Computed values

transition-state theory on HSE06-D3(BJ)//r2SCAN+rVV10 predicts that bis(ethylcyclopentadienyl)ruthenium adsorbed on a full inhibitor layer of butyl(dimethylamino)dimethylsilane (bound by SiMe2(nBu)(NMe2) + H* → SiC6H15* + C2H7N; 0.7 per nm²) on methyl-terminated amorphous SiO2 with residual OH (2.8 Si-CH3 and 1.4 OH per nm²), a model of SiOCH (10 Pa gas pressure, 1.45 nm² cell) (remark: not checked against measurements; one patch of a glass that a learned potential made; the slab may have a lower form; with estimated vibrations) has a log10 of the equilibrium fractional coverage by the intact molecule, ignoring reactions (250 °C) of -7.7.